wurtzite AlN alloyed with Si at 8.33% of the metal sites and C at 8.33% of the non-metal sites, stress-free, one quasi-random Al44Si4C4N44 cell, uniform polarization reversal through the layered hexagonal structure | r2SCAN (remark: not checked against measurements) | switching barrier 282.6 meV per formula unit | energy of the reversed state relative to the start, with the dopants left in place 17.1 meV per formula unit | spontaneous polarization (half the charge switched along c) 138.1 μC/cm²